trigonal PbAs2O6 (space group P-31m) (at 5 gigapascals) was studied in GGA-PBEsol, where its cell length a equals 4.871 angstrom, its lattice parameter c equals 5.355 angstrom, its mass density equals 6.835 g/cm3, its mean nearest-neighbor separation equals 1.910 angstrom, its minimum first-shell distance around O equals 1.838 angstrom and its d_max from O to its first coordination shell equals 1.838 angstrom. In experiments on PbAs2O6 (P-31m) at ambient pressure, the density is 6.42 g/cm³ (288 K). In experiments on PbAs2O6 (PbSb2O6 type, P-31m) at ambient pressure, a = 4.87, c = 5.49 Å.
tetragonal Sr2TaHfO6 (space group P4/mmm) (at 5 gigapascals) was studied in r²SCAN, where its cell length a equals 5.710 angstrom, its lattice parameter c equals 4.036 angstrom, its mass density equals 7.957 g/cm3, its mean nearest-neighbor separation equals 2.173 angstrom and its mean distance between the hafnium site and the 6 closest atoms equals 2.035 angstrom.
trigonal ordered Ge0.375Si0.625 (space group P3m1) (-0.5% equibiaxial strain in (0001)) was studied in GGA-PBEsol, where its cell length a equals 3.874 angstrom, its lattice parameter c equals 12.87 angstrom, its mass density equals 3.558 g/cm3, its mean nearest-neighbor separation equals 2.372 angstrom, its minimum first-shell distance around Ge equals 2.384 angstrom and its d_max from Ge to its first coordination shell equals 2.463 angstrom.
InAlN2 (space group P3m1) (-1% uniaxial strain along [0001]) was studied in GGA-PBE, where its cell length a equals 3.345 angstrom, its lattice parameter c equals 5.445 angstrom, its mass density equals 5.345 g/cm3, its mean nearest-neighbor separation equals 1.962 angstrom, its minimum first-shell distance around In equals 2.111 angstrom and its d_max from In to its first coordination shell equals 2.193 angstrom.
trigonal SnBi4Te7 (space group P-3m1) (-1.5% equibiaxial strain in (0001)) was studied in rev-vdW-DF2, where its cell length a equals 4.372 angstrom, its lattice parameter c equals 24.55 angstrom, its mass density equals 7.553 g/cm3, its mean nearest-neighbor separation equals 3.111 angstrom, its minimum first-shell distance around Bi equals 3.073 angstrom and its d_max from Bi to its first coordination shell equals 3.269 angstrom. Measurements on unstrained SnBi4Te7 (trigonal, P-3m1) find a = 4.404 Å.
Within GGA-PBEsol, orthorhombic CoNi2Si6 (space group Immm) is found to have a cell length a of 3.784 angstrom, a lattice parameter b of 5.332 angstrom, a lattice parameter c of 11.35 angstrom, a mass density of 5.001 g/cm3 and a mean nearest-neighbor separation of 2.303 angstrom.
orthorhombic CrMnO3F2 (space group Cmcm) was studied in PBE+U, where its cell length a equals 3.325 angstrom, its lattice parameter b equals 10.69 angstrom and its lattice parameter c equals 10.47 angstrom.
Within GGA-PBEsol, C15 HfW2 (space group Fd-3m) is found to have a cell length a of 7.542 angstrom, a mass density of 16.91 g/cm3 and a mean nearest-neighbor separation of 2.820 angstrom. Measurements on it find a = 7.594 Å (MgCu2 type) and a density of 16.8 g/cm³ (approximate).